First-principles data

With PBEsol, we obtain for KCrO2 (space group C2/m) an average distance from the K site to its 6 nearest neighbors of 2.604 Å.

Calculations on K2BiSbTe4 (space group C2/m) with PBEsol yield an average distance from the K site to its 6 nearest neighbors of 3.500 Å.

With PBEsol, we obtain for K2BiSbS4 (space group C2/m) an average distance from the K site to its 6 nearest neighbors of 3.157 Å.